Calculated properties

Compound & Symmetry & Case & Method & Remark & E_surf [J/m^2] \\
\hline
monoclinic Ca2Pd2Sb (110) surface & C2/c & - & DFT-r2SCAN & - & 0.9 \\
hexagonal Pd2SnTe (0001) surface & P-6m2 & - & r2SCAN+rVV10 & - & 1.0 \\
hexagonal ZrTi2 (11-20) surface & P6/mmm & - & DFT (LDA) & - & 2.1 \\
orthorhombic Ti2FeRu2Rh3B2 (110) surface & Pbam & - & DFT-r2SCAN & - & 2.6 \\
tetragonal Ca4Sb2S (112) surface & I-42d & - & r2SCAN+rVV10 & may be polar & 0.7 \\
hexagonal W5N6 (11-24) surface & P63/mcm & - & DFT-r2SCAN & - & 2.8 \\
Cu10Hg3Zn2Sn5S20 & C2 & (20-1) surface & DFT-r2SCAN & may be polar & 0.5 \\
Ta8B11 & Imm2 & (123) surface & DFT-r2SCAN & - & 3.0 \\